First-principles data

hexagonal HfV2B6 (#191), (10-10) surface, 4.6 Å slab; mBEEF; computed band gap 0.00 eV
tetragonal Pb4SnSeTe4 (#107); r2SCAN; formation energy -0.48 eV/atom
tetragonal TaCuGe2 (#129), neutral boron interstitial, cell size N_atoms = 32; PBEsol; density of states within about 0.4 eV of the Fermi level 0.276 states/eV per atom
TaNb4 (I4/m); LDA; computed band gap 0.00 eV
triclinic RbK3Sn2I12 (#1); PBEsol+D3(BJ); electron effective mass 0.56 m_e
rhombohedral Mo2GaC (#160), (11-20) surface, 9.0 Å slab; HSE12 (remark: doubtful: it includes the strain energy of another functional's geometry); surface energy 2.53 J/m2
NbCo3Ni3Al (Amm2), Ge substituting for Al, 1 in 4; r2SCAN; density of states within about 0.4 eV of the Fermi level 0.707 states/eV per atom; spin polarisation near the Fermi level -42.07 %; net spin moment of the cell 15.37 μB; largest spin moment on one atom 1.446 μB
In3Ga3PAs5 (P1); r2SCAN; formation energy -0.40 eV/atom